Formula & System & Method & d$_{NN}$(Ga–Te) at q = 0 [Å] & Distance of the Ga atom from the lattice site, charge 0 [Å] \\
\hline
α-dibismuth tritelluride & Ga substitutional on Bi ($\mathrm{Ga_{Bi}}$) & r2SCAN+rVV10 & 2.69 & 0.69 \\